Formula	Space group	Case	Functional	Result
ZrMo4VN6 (zirconium molybdenum vanadium nitride)	R3, No. 146	-	HISS	volume per atom 9.8 Å³ per atom
TiMoGeC3	P3m1, No. 156	(0001)-plane biaxial strain: -0.8%	LAK	DOS within ~0.4 eV of EF 0.157 states/eV per atom